Calculated properties

Crystal  Symmetry  Method  Average volume per atom [Å3/atom]
Ti₃Mo₂Zr₃C₈  No. 156  BEEF-vdW  14.4